DFT results

Within r2SCAN+rVV10, In₆As₂Se₅S (space group Pmm2, no. 25) is found to have an elastic shear modulus of 16 GPa and a tensile modulus of 40 GPa.

Within r2SCAN+U, CuAu2V3O12 (space group C2/c) is found to have an elastic shear modulus of 14 GPa and a tensile modulus of 34 GPa.